Simulation summary

Formula & Space group & Functional & Mean linear thermal expansion coefficient from 300 to 1000 K predicted by a machine-learning potential [ppm/°C] & Thermal pressure coefficient at room temperature from a machine-learning potential [MPa/K] & MLIP-predicted coefficient of thermal expansion α$_a$ at room temperature [ppm/°C] & α$_b$ (300 K, MLIP) [ppm/°C] & Thermal expansion coefficient along the c axis at room temperature from a machine-learned potential [ppm/°C] \\
\hline
Mo$_4$Ni$_3$Al$_5$B$_4$ & Pmmm, no. 47 & a learned potential, quasi-harmonic to first order, on a structure that the potential relaxed and DFT didn't & 10.0 & 5.36 & 7.9 & 9.0 & 9.7 \\